Simulation summary

WC gives Sr2AgO2Cl (R-3m) an electron effective mass of 0.61 m_e.

r2SCAN gives MgTi2Sn (#123) a resistivity at 300 K of 26.4 μΩ cm.

r2SCAN predicts that Hf3ZrSn2 (#115) (-0.5% biaxial strain in the (001) plane) has a lattice constant a of 4.124 Å, a lattice constant c of 7.882 Å, a density of 10.70 g/cm³, a mean distance to the nearest neighbour of 2.916 Å, a shortest distance from Zr to its first shell of neighbours of 2.916 Å and a longest distance from Zr to its first shell of neighbours of 3.020 Å.

PBEsol predicts that Lu2YAlO6 (#148) has an elastic constant C33 of 208.7 GPa, an elastic constant C44 of 51.48 GPa, a Poisson's ratio (Hill average) of 0.280, a longitudinal speed of sound in a polycrystal of 5.631 km/s, a transverse speed of sound in a polycrystal of 3.115 km/s and an elastic Debye temperature of 448.9 K.

vdW-DF-C09 gives ZrTiS4Br4 (#5) a formation energy of -1.49 eV/atom.

PET-OMat-S (machine-learned potential) gives LaCuGe2 (#166) an elastic constant C44 of 40.94 GPa, a Poisson's ratio (Hill average) of 0.348, a longitudinal speed of sound in a polycrystal of 4.041 km/s, a transverse speed of sound in a polycrystal of 1.953 km/s and an elastic Debye temperature of 238.5 K.

PBEsol predicts that VCr3B2 (Fmm2) (-0.8% uniaxial strain along [001]) has a volume of 9.4 Å³/atom.

HSE06 predicts that Pb2ScNbO6 (#148) (remark: without LO-TO splitting) has a highest zone-center phonon of 813 cm-1.

rSCAN gives NaKTe (#216) a calculated band gap of 2.44 eV.

SevenNet-l3i5 (machine-learned potential) gives K2MgZn2Se4 (#12) a bulk modulus of 26 GPa.

PBEsol predicts that Ta2NiAl3 (#166) has a formation energy of -0.46 eV/atom.

r2SCAN+D3(BJ) gives InGaSSe (#186) a volume of 25.4 Å³/atom.